Computed values

formula; space group; case; functional; remark; result
Fe2NiAl3; P4/mmm; In substituting for Al (next to 6 Al and 8 Fe), 1 in 12; v2-sregTM; -; "density of states within about 0.4 eV of the Fermi level 0.738 states/eV per atom; spin polarisation near the Fermi level -37.25 %; net spin moment of the cell 2.906 μB; largest spin moment on one atom 0.402 μB"
Nb2Ge; I4/mcm; Nb-site Hf (Hf_Nb), sublattice concentration 1/16; r2SCAN+SOC; -; density of states within about 0.4 eV of the Fermi level 0.652 states/eV per atom
V7Ni; Im-3m; neutral Ni vacancy, 32-atom cell; HSE06 hybrid DFT; -; density of states within about 0.4 eV of the Fermi level 0.850 states/eV per atom
ZrMoS2Te2; P3m1; neutral S vacancy (next to 3 Zr), 24-atom cell; DFT-LDA; -; density of states within about 0.4 eV of the Fermi level 0.420 states/eV per atom
ordered SnSi2.5Ge1.5C2; Cm; Ge-site P (P_Ge) (next to 4 Si), 11.1% P doping; rev-vdW-DF2; -; density of states within about 0.4 eV of the Fermi level 0.197 states/eV per atom
In2AlF6; C2/m; F-site O (O_F) (2-fold site), 8.33% O doping; r2SCAN+SOC; doubtful: the average over energy may be far from the value at the Fermi level itself, and can even change the other way; density of states within about 0.4 eV of the Fermi level 0.148 states/eV per atom
Sc5GeTe5; P-1; Te-site I (I_Te) (site 3 of 3), sublattice concentration 1/15; HSEsol; -; density of states within about 0.4 eV of the Fermi level 0.293 states/eV per atom
Zr2Ta3WC6; P-3m1; neutral W antisite on the Zr site (W_Zr), 36-atom supercell; r2SCAN meta-GGA; doubtful: the cells may differ in a second way, such as a distortion that only some of them made, so their differences needn't come from the stated change; density of states within about 0.4 eV of the Fermi level 0.282 states/eV per atom
Mn2CoPtNi2Al2; P-4m2; Mn-site Cd (Cd_Mn), sublattice concentration 1/8; vdW-DF2; -; "density of states within about 0.4 eV of the Fermi level 0.565 states/eV per atom; spin polarisation near the Fermi level 0.58 %; net spin moment of the cell 28.61 μB; largest spin moment on one atom 3.092 μB"
ordered AlAs0.125P0.375Sb0.5; R-3m; -; SCAN+rVV10; -; density of states within about 0.4 eV of the Fermi level 0.328 states/eV per atom
V5B2P; I4/mcm; neutral H in an interstitial position (H_i), 32-atom supercell; HSE06 hybrid DFT; -; density of states within about 0.4 eV of the Fermi level 0.261 states/eV per atom
Fe3Co4NiB4; Cmm2; neutral Fe antisite on the Co site (Fe_Co) (next to 4 B, 3 Co, 5 Fe and 3 Ni), 36-atom supercell; DFT (PBEsol); -; "density of states within about 0.4 eV of the Fermi level 0.880 states/eV per atom; spin polarisation near the Fermi level -33.09 %; net spin moment of the cell 28.46 μB; largest spin moment on one atom 1.867 μB"
Ca4RhPd3; P4/mmm; neutral Rh vacancy defect (Vac_Rh), 32-atom supercell; SG4; -; density of states within about 0.4 eV of the Fermi level 0.397 states/eV per atom
Cu3NiSe4; P-43m; -; DFT-LDA; -; density of states within about 0.4 eV of the Fermi level 0.833 states/eV per atom
Y4AlS3; Cmmm; -; HSE06 hybrid DFT; -; density of states within about 0.4 eV of the Fermi level 0.295 states/eV per atom
Y2Ni4CuP3; P-4m2; neutral P vacancy defect (Vac_P) (5-fold site), 40-atom supercell; HISS; -; density of states within about 0.4 eV of the Fermi level 0.284 states/eV per atom
Ta2PdC; R-3m; neutral Pd antisite on the Ta site (Pd_Ta), 28-atom supercell; MS1; -; density of states within about 0.4 eV of the Fermi level 0.508 states/eV per atom
SnSi3CGe3; Pmm2; -; HSE06 hybrid DFT; -; density of states within about 0.4 eV of the Fermi level 0.092 states/eV per atom
LaMn2BSi2; P4/mmm; B-site N (N_B), sublattice concentration 1/4; r2SCAN+rVV10; -; "density of states within about 0.4 eV of the Fermi level 0.387 states/eV per atom; spin polarisation near the Fermi level -24.93 %; net spin moment of the cell 22.24 μB; largest spin moment on one atom 2.970 μB"
ZrCoZn4; Pmma; neutral Zn antisite on the Co site (Zn_Co), 24-atom supercell; r2SCAN+rVV10; -; density of states within about 0.4 eV of the Fermi level 0.443 states/eV per atom
SrPdAg4; F-43m; Sr-site Y (Y_Sr), sublattice concentration 1/4; HSE06 hybrid DFT; doubtful: the average over energy may be far from the value at the Fermi level itself, and can even change the other way; density of states within about 0.4 eV of the Fermi level 0.274 states/eV per atom
Ta3NbW8; P3m1; neutral W vacancy (site 2 of 8), 36-atom cell; GAM; -; density of states within about 0.4 eV of the Fermi level 0.667 states/eV per atom
Mg3MoN3; Cmcm; -; r2SCAN+SOC; -; density of states within about 0.4 eV of the Fermi level 0.124 states/eV per atom
GeSiC; P-3m1; -; LAK; -; density of states within about 0.4 eV of the Fermi level 0.056 states/eV per atom